r²SCAN run on low-density amorphous structure of InGaZnO4 at 5.24 grams per cubic centimetre, O atom (bonded to 1 In and 2 Ga; 2.85 Å from the defect) at interstitial H (charge -1; as H on metal; nearest metals Ga at 1.6 Å, Zn at 2.4 Å, Zn at 2.4 Å, Zn at 2.8 Å and In at 3.0 Å) (remark: not checked against measurements; a learned potential made the glass; usually not the lowest form at this charge; without the cell's charged background, about 0.2 eV higher per unit of positive charge; with the core hole its sign may differ) finished: initial-state ΔBE(O 1s) vs. the O mean in the defect-free film = -0.21 eV, initial-state O 1s core-level shift (CLS) from the same atom's binding energy in the pristine structure = -0.16 eV